{"compound": "MnCuHg2", "space_group": "P4/mmm", "method": "GGA-PBE", "net spin moment [μB per atom]": 1.0}
{"compound": "ordered Ba0.5Ca0.5TiO3", "space_group": "P4/mmm", "system": "uniaxial strain ∥ [001]: +1%", "method": "rigid-ion Morse (force field)", "energy difference ΔE with respect to the unstrained lattice [meV per atom]": 0.634, "uniaxial tensile stress (negative in compression) [GPa]": 1.637}
{"compound": "WPtSi", "space_group": "Amm2", "method": "SevenNet-l3i5 (machine-learned potential)", "remark": "doubtful: it relaxed to a cell whose proportions differ from the given one's by over 8%; without LO-TO splitting", "ω_max(Γ) [cm-1]": 496}
{"compound": "ordered Ga0.625Al0.375N", "space_group": "Cm", "method": "RPBE", "electron effective mass m* [m₀]": 0.22}
{"compound": "δ-niobium(III) nitride", "method": "GGA-PBEsol", "remark": "without LO-TO splitting", "ω_max(Γ) [cm-1]": 405}
{"compound": "4H-SiC", "space_group": "P63mc", "system": "+2.4% biaxial strain in the (0001) plane", "lab value": "unstrained SiC (cubic, F-43m): smallest direct gap = 6.0 eV (300 K)", "method": "GW (G0W0@PBE)", "calculated E_g (direct) [eV]": 4.175}
{"compound": "Ir3Ge7", "space_group": "Im-3m", "system": "+1% uniaxial deformation along [001], cell otherwise fixed", "method": "r²SCAN", "nearest-neighbor distance averaged over all atoms [Å]": 2.548, "minimum first-shell distance around Ge [Å]": 2.506, "maximum distance from Ge to its first-shell neighbors [Å]": 2.606}
{"compound": "PtSe", "space_group": "P42/m", "method": "SCAN", "remark": "doubtful: it includes the strain energy of another functional's geometry", "enthalpy of formation [eV/atom]": -0.4}
{"compound": "Si4CSn3", "space_group": "Pm", "system": "+3% uniaxial strain along [010], other dimensions held", "method": "GGA-PBEsol", "D(E) averaged from about 0.2 eV below to about 0.2 eV above E_F [states/eV per atom]": 0.232, "energy difference ΔE with respect to the unstrained lattice [meV per atom]": 5.904, "uniaxial tensile stress (negative in compression) [GPa]": 2.432}
{"compound": "β-trisilicon tetranitride", "system": "biaxial ε_∥ = +0.75%, (0001) plane", "lab value": "unstrained Si3N4 (β, P63/m): a = 7.595 Å, density = 3.1 g/cm³ (ceramic, hot-pressed)", "method": "GGA-PBE", "lattice parameter a [Å]": 7.721, "unit-cell parameter c [Å]": 2.918, "ρ [g/cm³]": 3.092, "nearest-neighbor distance averaged over all atoms [Å]": 1.752, "minimum first-shell distance around Si [Å]": 1.752, "maximum distance from Si to its first-shell neighbors [Å]": 1.757}
{"compound": "In5AlN6", "space_group": "P31m", "method": "GGA-PBEsol", "average volume per atom [Å³/atom]": 15}
{"compound": "AlB3N2P2", "space_group": "Imm2", "method": "PBE+D3(BJ)", "electron effective mass m* [m₀]": 0.55}